First-principles data

formula; symmetry; system; method; remark; result
non-crystalline Co35Ta65; -; melt-quench structure, spins initialised parallel; PBEsol; a learned potential made the glass; "rough share of the projected density of states at the Fermi level (on Co) 40 %; rough share of the projected density of states at the Fermi level (on Ta) 60 %"
S-for-Si substitution near the SiO2/Si(001) interface; -; at a depth of 4.0 Å in the Si from interface 1; HSE06; "one site in one model; this method missed its lab check"; "transition level above valence band of Si (+2/+1) 0.16 eV; transition level above valence band of Si (+1/0) 0.90 eV"
Ag at the coherent twin boundary of a Σ3 (111)[1-10] symmetric tilt bicrystal of fcc Rh; -; sitting substitutionally on Rh positions, solute excess counted as 5.33 solute atoms per nm²; PBEsol + Landauer transport; "the same calculation in r2SCAN missed its lab check on pure metals' clean boundaries; may not be converged"; "specific resistance added to the clean boundary's 0.232 fΩ m²; specific resistance 0.310 fΩ m²; mean electron reflection probability 40.6 %; Landauer conductance per area 1.310 ×10¹⁵ S/m²"
α-molybdic anhydride; Pnma, no. 62; Au replacing Mo; G0W0 from r2SCAN + r2SCAN+rVV10 relaxation energies; "spin-orbit coupling matters here, and is left out; less sure for a partly filled d or f shell; a charge may not be stable; an unsure finite-size correction; the carriers may be the host's own; the host's gap is unsure; not converged with the cell's size; not checked against measurements"; transition level above valence band (-4/-5) 3.24 eV
atomic phosphorus occupying a subsurface interstice of cobalt/silicon-terminated CoSi2(110); -; 1.2 P atoms/nm², lowest-energy site 2.15–4.3 Å below the surface; rev-vdW-DF2; -; "largest displacement of a host atom 0.66 Å; strain energy of the host lattice 1.43 eV"
Cu; Fm-3m; solute Mg on the (100) surface, unreconstructed, with the step along [011], on the vicinal (9 -1 1) surface with terraces 11.4 Å wide, one Mg per 7.6 Å of step, with Mg in place of a top-layer Cu atom at the step's foot; PBEsol; -; "height above the unrelaxed step edge -1.35 Å; offset from the unrelaxed step edge towards the lower terrace 1.53 Å; shortest Mg-Cu distance 2.53 Å"
a-InZnO (In:Zn = 1:3); -; "O atom (neighbours Zn at 1.92 Å (which has 4 O), Zn at 1.95 Å (3 O), Zn at 1.98 Å (4 O), Zn at 2.05 Å (4 O); 2.71 Å from the defect) at an O vacancy (charge 0; the missing O was bonded to 1 In and 3 Zn; nearest metals Zn at 1.5 Å, Zn at 1.5 Å, In at 2.1 Å, Zn at 2.5 Å and Zn at 3.0 Å)"; r2SCAN; "not checked against measurements; a learned potential made the glass; it may ionize in a larger cell; with the core hole its sign may differ"; "initial-state O 1s binding-energy shift (relative to its element's mean in the defect-free film) -0.06 eV; initial-state O 1s binding-energy shift (relative to the same atom without the defect) 0.15 eV"
silanol-terminated SiO2 (α-cristobalite, (101) face) with 4.9 single ≡Si–OH sites per nm²; -; Sr atom (bonded to 10 C, and to 2 O of the surface) of intact adsorbed Sr(C5Me5)2, adsorbate coverage of 0.61 per nm²; PBEsol ΔSCF on r2SCAN+rVV10 geometries; "not checked against measurements; at best metastable, as a reacted form is lower"; core-level Sr 3d5/2 binding-energy shift (relative to Sr bonded to 10 C in gaseous Sr(C5Me5)2) -0.38 eV
a-GaZnO (Ga:Zn = 5:1); -; "O atom (bonded to 3 Ga; 3.47 Å from the defect) at interstitial H (charge -1; as a hydroxyl; nearest metals Ga at 2.4 Å, Ga at 2.5 Å, Ga at 2.6 Å, Ga at 2.6 Å and Ga at 2.9 Å)"; r2SCAN; "such values missed their lab check; a learned potential made the glass; metals trap two of the electrons; includes a lasting rearrangement of the glass"; "quadrupole coupling C_Q of ¹⁷O 5.72 MHz; field-gradient asymmetry η 0.29"
initially clean Al(111) with 3.6 Cl atoms added per nm²; -; recoil ejection of AlCl from the surface, kick along the outward normal to the group fragment of 1 Al and 1 Cl as a whole, which has 2 Al-Al and 2 Al-Cl bonds to the surface and whose Al lies 1.65 Å below the highest atom, 0.83 nm² cell at 0 K; r2SCAN molecular dynamics; "this method missed its lab check on differences between elements' cohesive energies; the threshold for a recoil of one of its atoms alone could be quite different"; threshold recoil energy (at which the Al leaves as AlCl3) 2.23 eV
bare Re(0001); -; etch step CH3F(g) → CH3 (on 3 Re) + F (on 3 Re) (CH3F breaking its C-F bond), 1.05 nm² cell; transition-state theory on r2SCAN+rVV10; not checked against measurements; "log10 of the rate of crossing the barrier in s⁻¹ (from the gas at 1 Torr, per free site, 25 °C) -8.9; log10 of the rate of crossing the barrier in s⁻¹ (from the gas at 1 Torr, per free site, 250 °C) -3.4; log10 of the rate of crossing the barrier in s⁻¹ (from the gas at 1 Torr, per free site, 600 °C) -0.2; log10 of the rate constant of crossing the barrier in s⁻¹ (from the adsorbed state, 25 °C) -4.9; log10 of the rate constant of crossing the barrier in s⁻¹ (from the adsorbed state, 250 °C) 3.1; log10 of the rate constant of crossing the barrier in s⁻¹ (from the adsorbed state, 600 °C) 7.5"
transport of a substitutional Ru atom with an accompanying vacancy on the Al sublattice along the Σ3 (112)[1-10] symmetric tilt grain boundary of CsCl-prototype IrAl; -; -; PBEsol; "not checked against measurements; the defect's lowest form includes an antisite, and might come apart; not relaxed in its magnetic state"; segregation energy from the same defect in bulk IrAl (negative if bound) -0.55 eV